DFT results

We ran scalar-relativistic r²SCAN on an isolated Be⁰–Se⁰ atom pair (lowest-energy state found, separate α and β spatial orbitals) and found that its Nα − Nβ at R = 0.1 Å is 2, its Nα − Nβ at R = 0.15 Å is 0.00, its Nα − Nβ at R = 0.2 Å is 0.00, its Nα − Nβ at R = 0.25 Å is 0.00, its Nα − Nβ at R = 0.3 Å is 0.00 and its Nα − Nβ at R = 0.35 Å is 0.00.
We ran transition-state theory on rev-vdW-DF2//r²SCAN+rVV10 on hexanethiol adsorbed on clean (0001) facet of Ru (simulation cell cross-section 1.01 nm²) (remark: this method missed its lab check on desorption) and found that its Arrhenius Ea for molecular desorption at 250 °C is 1.94 eV, its log10 of the molecular desorption rate constant in s⁻¹ at 150 °C is -4.4, its log10 of the molecular desorption rate constant in s⁻¹ at 250 °C is 0.0, its log10 of the molecular desorption rate constant in s⁻¹ at 350 °C is 3.0 and its log10 of the molecular desorption rate constant in s⁻¹ at 450 °C is 5.2.
We ran optB88-vdW//r²SCAN+rVV10 on the reaction RuCp2 → C10H9Ru* + H* (by C-H scission, on the surface's metal atoms; RuCp2 = bis(cyclopentadienyl)ruthenium) at a full inhibitor layer of trimethoxy(propyl)silane (bound by Si(nPr)(OMe)3 → SiC5H13O2* + CH3O*; 1.7 per nm²) on clean TiN(100) (simulation cell cross-section 1.78 nm²) (remark: not checked against measurements) and found that its reaction energy before product desorption, relative to the separated reactants is 1.67 eV.
When polar orthorhombic (Pca2_1) ZrO2, Al on 3.12% of cation sites, Sc on 3.12% of cation sites, compensating O vacancies on 1.56% of O sites (at zero stress, single quasirandom Zr30AlScO63 supercell without domain walls, tensor axes: 1 long axis, 3 along P (P = 0 in fluorite)) is calculated with r²SCAN+rVV10 (remark: not checked against measurements), the d33 is -3.0 pm/V, the d31 is -4.2 pm/V, the d32 is -2.6 pm/V, the d15 is -6.4 pm/V, the d24 is 12.3 pm/V and the piezoelectric strain coefficient d33,f of a laterally clamped film, along c is -4.90 pm/V.